Simulation summary

Within HSE06 ΔSCF on r2SCAN geometries, a metal with a share of the trapped electrons at interstitial H (charge -1; with two electrons trapped on metals) in amorphous InGaZnO4 with a low mass density of 5.24 g cm⁻³ (remark: not checked against measurements; a learned potential made the glass; some sites may ionize in a larger cell; most sites include a lasting rearrangement of the glass; most sites are probably less stable than at charge +1) is found to have a Zn 2p binding energy shift scatter (1σ, 4 sites where the selected atom is Zn) of 0.39 eV.